DFT results

formula  space group  system  measured  functional  remark  result
tetragonal HfO₂  P4₂/nmc, #137  -  -  PBE  doubtful: it includes the strain energy of another functional's geometry  relative energy vs. the P21/c polymorph 57.85 meV per atom
orthorhombic HfSnGe₂O₈  Cmmm, #65  -  -  SevenNet-0 (machine-learned potential)  -  G_VRH 104.2 GPa; aggregate Young's modulus Y (VRH) 266.3 GPa; polycrystalline Poisson's ratio ν (Hill average) 0.277; polycrystalline P-wave velocity 6.919 km s⁻¹; transverse acoustic velocity v_T in polycrystalline form 3.840 km s⁻¹; elastic-constant Debye temperature T_D 569.7 K
tetragonal LaMn₂Ge₂  I4/mmm, #139  ferromagnetic (001) sheets with alternating magnetization  LaMn2Ge2 (ThCr2Si2 type, I4/mmm): a = 4.198, c = 10.985 Å (powder, X-ray diffraction)  PBEsol  -  a 4.003 Å; lattice parameter c 10.91 Å; ρ 7.481 g/cm^3; mean nearest-neighbour distance 2.560 Å
hexagonal SiC  P-6m2, #187  WC-type starting geometry  -  GFN1-xTB (tight binding)  -  electronic density of states near the Fermi level (within about 0.2 eV) 0.402 states/eV per atom; ⟨v_F⟩ 5.727 10⁵ m/s; relative energy vs. the P-6m2 polymorph 957.1 meV per atom
cubic TaRu₃  Pm-3m, #221  ε = +1.5% along [110], all other strain components zero  -  r2SCAN  -  mean nearest-neighbour distance 2.742 Å; shortest bond length from Ru to its first coordination sphere 2.742 Å; longest Ru–X distance (X = first-shell neighbor) 2.783 Å
tetragonal FePt₂  I4/mmm, #139  keeping the FeNi₂ lattice  -  EAM (force field)  without LO-TO splitting  ω_max(Γ) 337 1/cm
GeSi2  P-3m1  -1.2% uniaxial strain along [1-100]  -  Tersoff (force field)  -  strain energy per atom 1.348 meV per atom; σ_uniaxial (tensile > 0) -1.724 GPa
tetragonal Bi₂O₂Se  I4/mmm, #139  uniaxially strained by -0.75% along [001]  -  PBEsol  without LO-TO splitting  ω_max(Γ) 440 1/cm
orthorhombic Mn₃PtZn₄  Cmmm, #65  moments aligned ferromagnetically  -  r2SCAN  -  electronic density of states near the Fermi level (within about 0.4 eV) 0.487 states/eV per atom; spin polarisation of the electronic states near the Fermi level -37.70 %; largest local magnetic moment (spin contribution) 3.810 μB
monoclinic RbK₅Cl₆  C2/m, #12  -  -  PBE0  -  theoretical minimum direct band gap 7.351 eV
monoclinic CaPbHfTiO₆  Pm, #6  under 12 GPa pressure  -  MACE-MPA-0 (machine-learned potential)  -  mean atomic volume 12.4 Å³/atom
WVS2Se2  P3m1  on the lattice of WMoS2Se2  -  rev-vdW-DF2  -  magnetic moment 0.13 Bohr magnetons per atom
orthorhombic YRe₂SiC  Cmcm, #63  -  -  PBE  -  a 3.946 Å; unit cell dimension b 10.90 Å; lattice parameter c 7.280 Å; ρ 10.64 g/cm^3; mean nearest-neighbour distance 2.206 Å; shortest bond length from Re to its first coordination sphere 1.943 Å
cubic GaP  F-43m, #216  keeping the InP lattice  unstrained GaP (zincblende, F-43m): shear modulus = 58 GPa (isotropic polycrystal average), Young's modulus = 142.9 GPa (isotropic polycrystal average), Poisson's ratio = 0.307  PET-OMat-S (machine-learned potential)  -  G_VRH 33.09 GPa; aggregate Young's modulus Y (VRH) 61.58 GPa; C11 58.56 GPa; C12 -2.24 GPa; C44 35.01 GPa; polycrystalline Poisson's ratio ν (Hill average) -0.069
InGa2Al3N6  Cm  +3% uniaxial strain along [100]  -  PBEsol  -  mean atomic volume 11.6 Å³/atom
orthorhombic ordered In₀.₇₅Ga₀.₂₅Se  Cmmm, #65  uniaxially strained by +1.5% along [001]  -  PBEsol  -  electronic density of states near the Fermi level (within about 0.2 eV) 0.401 states/eV per atom; strain energy per atom 0.834 meV per atom; σ_uniaxial (tensile > 0) 0.696 GPa